A surface N atom (bonded to H and Si, and to Hf of the adsorbate; 0.1 Å above the adsorbate-free surface's top heavy atom; one of 2 alike) beside the adsorbed product of the step N-H* + N-Hf(NMe2)3* → (N)2Hf(NMe2)2* + HNMe2 (earlier: Hf(NMe2)4 binds at N-H and loses NMe2 as HNMe2) on β-Si₃N₄ (0001) with surface densities of 6.0 nm⁻² for NH₂ and 6.0 nm⁻² for NH (coverage 0.67 × 10¹⁴ cm⁻²) was studied in r2SCAN on r2SCAN+rVV10 geometries (remark: the product may have lower forms), where its ground-state q_Bader(N) equals -1.79 e and its atoms-in-molecules (AIM) charge on N with the core vacancy present and its charge counted equals -1.47 e.